Simulation summary

beta-Si$_{3}$N$_{4}$ (0001) surface bearing 6.0 NH$_{2}$ and 6.0 NH per nm², etch step (*N)2(*NH)Si(NH2) + FNO(g) → (*N)2(*NH)SiF + NH2(NO)(g) (FNO replacing NH2), lateral cell area of 1.50 nm²; RPBE//r2SCAN+rVV10 (remark: r2SCAN+rVV10 missed its lab check on barriers; a lower path may exist); E$_{a}$ from the adsorbed state: 1.13 eV; transition-state energy relative to the separated reactants: 1.10 eV; barrier for the reverse step, starting from the adsorbed products: 2.65 eV
hydroxylated β-Ga$_{2}$O$_{3}$(010) with a terminal-OH coverage of 5.8 per nm² and a bridging-OH coverage of 5.8 per nm², reaction O-H* + ZrCl4 → O-ZrCl3* + HCl (first ligand exchange), 1.37 nm² slab cell; HSE06-D3(BJ)//r2SCAN+rVV10 (remark: r2SCAN+rVV10 missed its lab check on barriers; other bonds change too); E$_{a}$ from the adsorbed state: 0.91 eV; transition-state energy relative to the separated reactants: -1.66 eV; ΔE‡_rev (adsorbed products): 0.38 eV; overall kinetic barrier for reaction and desorption (largest cumulative climb between any state and a later one): 0.98 eV
Si(001) 2×1 surface without co-adsorbates, reaction SiHCl2* → SiHCl* + Cl* (decomposition of an adsorbed fragment; the group's Cl moves to a surface Si atom that is three or more bonds from its site, and its Si atom bonds to a surface Si atom that is two bonds from its site) at the two atoms of one dimer (Si-SiHCl2 and Si-H), 2.36 nm² slab cell; HSE06-D3(BJ)//r2SCAN+rVV10 (remark: r2SCAN+rVV10 missed its lab check on barriers; a state with two lone dangling bonds may have a lower, spin-polarized form); barrier height with respect to the start of the path: 0.71 eV; activation energy of the reverse reaction: 1.26 eV; overall activation energy, largest rise from any state to a later one: 0.71 eV
a-HfO$_{2}$ with an OH site density of 6.7 sites/nm², reaction Hf(MeCp)2Me(OMe) → Hf(MeCp)2(OMe)* + Me* (Hf(MeCp)2Me(OMe) = methoxo(methyl)bis(methylcyclopentadienyl)hafnium), lateral cell area: 1.19 nm²; HSE06-D3(BJ)//r2SCAN+rVV10 (remark: r2SCAN+rVV10 missed its lab check on barriers; a lower path may exist; one patch of a glass that a learned potential made; other bonds change too); activation barrier relative to the adsorbed state: 1.77 eV; transition-state energy relative to the separated reactants: -0.09 eV
amorphous Si2N2O with 1.7 NH2, 3.4 OH and 3.4 NH per nm², reaction GeH4 → GeH3* + H* (with the H going to the surface's N or O, opening one of the surface's Si-N bonds), 1.18 nm² cell; ωB97M-V//r2SCAN+rVV10 (remark: r2SCAN+rVV10 missed its lab check on barriers; an unconfirmed saddle; its edge-sharing tetrahedra may be unusually reactive; one patch of a glass that a learned potential made; the slab has a lower form); activation barrier relative to the adsorbed state: 1.90 eV; transition-state energy relative to the separated reactants: 1.57 eV
OH-terminated α-cristobalite SiO$_{2}$(101), 4.9 single SiOH/nm², reaction O-Hf(C5H5)2Cl* + H2O → O-Hf(C5H5)2(OH)* + HCl (co-reactant's ligand exchange; following O-H* + HfCp2Cl2 → O-Hf(C5H5)2Cl* + HCl; the grafted Hf is bonded to one O of the surface), 1.63 nm² slab cell; ωB97M-V//r2SCAN+rVV10 (remark: r2SCAN+rVV10 missed its lab check on barriers; a higher saddle may lie on the way); E$_{a}$ from the adsorbed state: 1.32 eV; transition-state energy relative to the separated reactants: 0.69 eV; reverse barrier height with respect to an intermediate: 0.43 eV; overall kinetic barrier for reaction and desorption (largest cumulative climb between any state and a later one): 1.32 eV
Ge(111) with a monolayer of H (one on each outermost Ge atom), etch step (*Ge)3GeH + HF(g) + HF(g) → (*Ge)3GeF + HF(g) + H2(g) (HF replacing H, with a second HF as the proton's relay), periodic slab with a lateral area of 1.25 nm²; HSE06-D3(BJ)//r2SCAN+rVV10 with a CCSD(T) cluster correction (remark: r2SCAN+rVV10 missed its lab check on barriers); E$_{a}$ (from the adsorbed state): 1.72 eV; transition-state energy relative to the separated reactants: 1.32 eV; ΔE‡_rev (adsorbed products → TS): 1.99 eV
OH-terminated a-WO$_{3}$ (4.1 OH/nm²) as a model for tungsten native oxide, reaction O-H* + Ru(dmpd)2 → O-Ru(dmpd)* + Hdmpd (Ru(dmpd)2 = bis(2,4-dimethylpentadienyl)ruthenium), lateral cell area: 1.46 nm²; HSE06-D3(BJ)//r2SCAN+rVV10 (remark: r2SCAN+rVV10 missed its lab check on barriers; a lower path may exist; one patch of a glass that a learned potential made; the saddle may be that of another motion); activation barrier relative to the adsorbed state: 0.29 eV; transition-state energy relative to the separated reactants: -0.95 eV
(OH + H)/Si$_{0.5}$Ge$_{0.5}$(100) (one Si–OH and one Ge–H per dimer, alternate sides of the row), etch step (*Ge)(*GeH)(*Si)Si(OH) + HF(g) + HF(g) → (*GeH)(*Si)SiF(OH) + *GeH + HF(g) (HF breaking the Si-Ge back bond, with a second HF as the proton's relay), initial coordination shell of Si: O at 1.66 Å, Si at 2.36 Å, two Ge at 2.39 and 2.47 Å, rupture of the 2.39 Å bond, supercell area 1.22 nm²; RPBE//r2SCAN+rVV10 (remark: r2SCAN+rVV10 missed its lab check on barriers; one random arrangement of the alloy); E$_{a}$ (from the adsorbed state): 1.56 eV; transition-state energy relative to the separated reactants: 0.87 eV; ΔE‡_rev (adsorbed products → TS): 1.15 eV
non-crystalline TiO$_{2}$ with 4.1 OH groups per square nanometre and Ru(CO)$_{3}$(tmm·H) grafted onto O by reaction of Ru(tmm)(CO)$_{3}$ with a surface O-H group, reaction Ru(CO)3(tmm·H)* + H2 → RuH(CO)3* + tmm·H2, lateral cell area: 1.46 nm²; HSE06-D3(BJ)//r2SCAN+rVV10 (remark: not checked against measurements; one patch of a glass that a learned potential made); activation barrier relative to the adsorbed state: 1.30 eV; transition-state energy relative to the separated reactants: 1.20 eV; adsorbed-product state energy with respect to the isolated reactants: -0.86 eV; ΔE, separated reactants → separated products: 0.69 eV; annealed-surface reaction energy, separated reactants to separated products: 0.28 eV; energy of desorption of the volatile product: 1.56 eV
bare Mo(110), reaction MoOCl4 → MoOCl3* + Cl* at a full inhibitor layer of butanethiol (bound by BuSH → C4H9S* + ½ H2; 5.9 per nm²), less one molecule per cell,, 1.54 nm² cell; rev-vdW-DF2//r2SCAN+rVV10 (remark: not checked against measurements; an unconfirmed saddle; its electronic state is in doubt; the inhibitors move aside, over an unknown barrier); activation barrier relative to the adsorbed state: 0.06 eV
clean (0001) surface of ruthenium, reaction Ru(EtCp)(NC4H4) → C11H12NRu* + H* (by C-H scission; Ru(EtCp)(NC4H4) = (ethylcyclopentadienyl)(pyrrolyl)ruthenium), lateral cell area: 1.01 nm²; rev-vdW-DF2//r2SCAN+rVV10 (remark: r2SCAN+rVV10 missed its lab check on barriers; crowded by its periodic images; the adsorbed molecule has a nearly broken bond); activation barrier relative to the adsorbed state: 0.86 eV
clean (111) surface of platinum, reaction Hf(MeCp)2Me2 → Hf(MeCp)Me2* + MeCp* (Hf(MeCp)2Me2 = dimethylbis(methylcyclopentadienyl)hafnium), lateral cell area: 1.07 nm²; rev-vdW-DF2//r2SCAN+rVV10 (remark: r2SCAN+rVV10 missed its lab check on barriers; a higher saddle may lie on the way; a lower, reacted state exists; crowded by its periodic images; its electronic state is in doubt; the saddle may be that of another motion); activation barrier relative to the adsorbed state: 0.11 eV
otherwise clean mixed-dimer GaP(001)-(2×4) surface, reaction CH3* + H* → CH4(g) (recombinative desorption) at the two atoms of one dimer (Ga-CH3 and P-H), 2.36 nm² slab cell; rev-vdW-DF2//r2SCAN+rVV10 (remark: r2SCAN+rVV10 missed its lab check on barriers; a higher saddle may lie on the way; the surface rearranged as it relaxed); forward activation energy: 1.57 eV; ΔE‡_rev (adsorbed products): 1.61 eV
AlN(0001), with NH2 on three in four of the top Al atoms and NH3 on the rest, reaction N-H* + HfCp2Me2 → N-Hf(C5H5)2Me* + CH4 (HfCp2Me2 = bis(cyclopentadienyl)dimethylhafnium), 1.00 nm² cell; r2SCAN+rVV10 (remark: this method missed its lab check on barriers; a higher saddle may lie on the way; an approximate top, which may be no true saddle; the polar slab has an unscreened field; the saddle may be that of another motion); activation barrier relative to the adsorbed state: 2.32 eV; transition-state energy relative to the separated reactants: 1.63 eV
GaN(10$\bar{1}$0) with NH$_{2}$ on every surface Ga and H on every surface N, one per atom, reaction N-H* + N-GaMe2* → (N)2GaMe* + CH4 (later ligand exchange; following N-H* + GaMe3 → N-GaMe2* + CH4; the grafted Ga is bonded to one N and one NH2 of the surface), 0.99 nm² slab cell; rev-vdW-DF2//r2SCAN+rVV10 (remark: r2SCAN+rVV10 missed its lab check on barriers; a lower path may exist); forward activation energy: 1.69 eV
clean Si$_{0.25}$Ge$_{0.75}$(001)-(2×1) surface of a layer commensurate with the silicon lattice (−3.0% in-plane strain), reaction Si2H6(g) → Si2H5* + H* (dissociative adsorption) at the two atoms of one dimer (bare Si and bare Si), 2.36 nm² slab cell; r2SCAN+rVV10 (remark: this method missed its lab check on barriers; one random arrangement of the alloy); E$_{a}$ from the adsorbed state: 0.27 eV; transition-state energy relative to the separated reactants: -0.37 eV; activation energy of the reverse reaction: 2.13 eV; overall activation energy, largest rise from any state to a later one: 0.27 eV
bare AlN(10$\bar{1}$0), reaction Zn (adatom) + Al (top layer) → Zn (top layer) + Al (adatom) (an adatom's exchange into the top layer), 1.23 nm² slab cell; rev-vdW-DF2//r2SCAN+rVV10 (remark: not checked against measurements); forward activation energy: 2.26 eV; activation energy of the reverse reaction: 0.65 eV
hydroxylated bixbyite In2O3(111), with 3.4 bridging OH per nm², reaction O-H* + O-Sn(NMe2)3* → (O)2Sn(NMe2)2* + HNMe2 (later ligand exchange; following O-H* + Sn(NMe2)4 → O-Sn(NMe2)3* + HNMe2; the grafted Sn is bonded to one O of the surface), 1.78 nm² cell; HSE06-D3(BJ)//r2SCAN+rVV10 (remark: r2SCAN+rVV10 missed its lab check on barriers; a higher saddle may lie on the way; the saddle covers only a later part of the step); forward activation energy: 1.19 eV; ΔE‡_rev (adsorbed products): 0.01 eV
clean Si(001)-2×1, with one As atom in the nearest like top site that isn't bonded to the site, reaction SiH2Cl2(g) → SiHCl2* + H* (dissociative adsorption) at the two atoms of one dimer (bare Si and bare Si), 2.36 nm² cell; r2SCAN+rVV10 (remark: this method missed its lab check on barriers); E$_{a}$ from the adsorbed state: 0.17 eV; transition-state energy relative to the separated reactants: -0.22 eV; activation energy of the reverse reaction: 2.21 eV; overall activation energy, largest rise from any state to a later one: 0.17 eV
clean (100) surface of TiN, reaction WCl5 → WCl4* + Cl*, lateral cell area: 1.16 nm²; optB88-vdW//r2SCAN+rVV10 (remark: r2SCAN+rVV10 missed its lab check on barriers); activation barrier relative to the adsorbed state: 0.87 eV; transition-state energy relative to the separated reactants: -4.47 eV
bare Ir(111), reaction aniline → NHPh* + H* (by N-H scission), 1.02 nm² cell; r2SCAN+rVV10 (remark: this method missed its lab check on barriers); activation barrier relative to the adsorbed state: 1.06 eV; transition-state energy relative to the separated reactants: -1.86 eV
W(110) whose terrace holds 3.5 F atoms per nm², etch step *WF3 + *F → WF4(g) (the W is an adatom, and takes F from the terrace), lateral cell area of 1.13 nm²; RPBE//r2SCAN+rVV10 (remark: not checked against measurements); barrier height: 0.98 eV; barrier for the reverse step, starting from the adsorbed products: 0.78 eV
hydroxylated α-Al2O3(0001), with 5.1 terminal OH and 5.1 bridging OH per nm², reaction O-H* + Hf(NEtMe)4 → O-Hf(NEtMe)3* + HNEtMe (first ligand exchange), 1.37 nm² slab cell; r2SCAN+rVV10 (remark: this method missed its lab check on barriers; no saddle was found; the barrier from the intact adsorbed state is unknown); barrier height with respect to the start of the path: 0.00 eV; overall kinetic barrier for reaction and desorption (largest cumulative climb between any state and a later one): 0.51 eV
otherwise clean Ge(001) 2×1 surface with one substitutional B atom dimerised with the first atom, reaction Cl* + H* → HCl(g) (recombinative desorption) at neighbouring atoms of two dimers in one row (Ge-Cl and Ge-H), 2.56 nm² slab cell; rev-vdW-DF2//r2SCAN+rVV10 (remark: r2SCAN+rVV10 missed its lab check on barriers); forward activation energy: 1.39 eV; ΔE‡_rev (adsorbed products): 0.17 eV; overall kinetic barrier for reaction and desorption (largest cumulative climb between any state and a later one): 1.42 eV
bare Rh(111), reaction SiH3* → SiH2* + H* (further dissociation; following SiH4 → SiH3* + H*; the grafted Si is bonded to three Rh of the surface), 0.99 nm² cell; RPBE//r2SCAN+rVV10 (remark: not checked against measurements; a higher saddle may lie on the way; a ligand had already left the adsorbed group, unlike in the equation; its electronic state is in doubt; r2SCAN+rVV10's magnetism here may be an artefact; the starting fragment isn't quite the equation's); forward activation energy: 0.47 eV; activation energy of the reverse reaction: 0.22 eV
Nb(110) whose terrace holds 0.8 F atoms per nm², etch step *NbF2 + *F → NbF3(g) (the Nb is an adatom, and takes F from the terrace), lateral cell area of 1.23 nm²; rev-vdW-DF2//r2SCAN+rVV10 (remark: not checked against measurements); barrier height: 0.65 eV; energy barrier of the back reaction from an intermediate: 0.40 eV
borophosphosilicate glass with a 3:2:14 molar ratio of boron to phosphorus to silicon (model composition Si$_{28}$B$_{6}$P$_{4}$O$_{75}$), reaction P-O + H2O → P-OH + H-O of one molecule with one P-O bond, for one 1.56 Å bond taken as typical, with O (linking 1 P and 1 Si at 151°) displaced from the attacked P (4-fold coordinated by O); r2SCAN on r2SCAN+rVV10 geometries (remark: barely checked against measurements; the glass is a bond-switching model; other bonds change too; probably about 0.2 eV too low, to judge by coupled cluster on molecules; the highest of 2 saddles; the H passes by way of another atom; includes the molecule's move from another atom, where it may react more easily; a higher saddle may lie on the way); activation barrier ΔE‡ referenced to the molecule's most stable precursor state at the bond: 2.19 eV
bare GaN(10$\bar{1}$0), reaction Zn (adatom) + Ga (top layer) → Zn (top layer) + Ga (adatom) (an adatom's exchange into the top layer), 1.32 nm² slab cell; ωB97M-V//r2SCAN+rVV10 (remark: not checked against measurements); forward activation energy: 1.23 eV; activation energy of the reverse reaction: 1.54 eV
hydroxylated monoclinic ZrO2(-111), with 4.5 bridging OH per nm², reaction O-H* + O-Zr(NEtMe)3* → (O)2Zr(NEtMe)2* + HNEtMe (later ligand exchange; following O-H* + Zr(NEtMe)4 → O-Zr(NEtMe)3* + HNEtMe; the grafted Zr is bonded to two O of the surface), 1.33 nm² cell; HSE06-D3(BJ)//r2SCAN+rVV10 (remark: r2SCAN+rVV10 missed its lab check on barriers); forward activation energy: 1.23 eV; ΔE‡_rev (adsorbed products): 0.56 eV
fully strained Si$_{0.75}$Ge$_{0.25}$(001)-(2×1) on the Si lattice, H-covered, in-plane strain −1.0%, reaction SiH2(g) + H* → SiH3* (insertion in a surface bond) at a surface Si atom, 2.36 nm² slab cell; r2SCAN+rVV10 (remark: not checked against measurements; no saddle was found; one random arrangement of the alloy); barrier height with respect to the start of the path: 0.00 eV
α-AlF$_{3}$(01$\bar{1}$2) decorated with a single added AlF$_{3}$ unit, ligand transfer F* + SiCl3(CH3) → Cl* + SiFCl2(CH3), which hands Cl to the added Al atom (originally bonded to 5 F), lateral cell area of 1.92 nm²; rev-vdW-DF2//r2SCAN+rVV10 (remark: r2SCAN+rVV10 missed its lab check on barriers; a lower path may exist; the barrier may be largely the molecule's release from another site); E$_{a}$ from the adsorbed state: 1.49 eV; transition-state energy relative to the separated reactants: 0.84 eV; barrier for the reverse step, starting from the adsorbed products: 1.92 eV; overall barrier height with desorption, max(E$_{j}$ − E$_{i}$) for state j after state i: 1.49 eV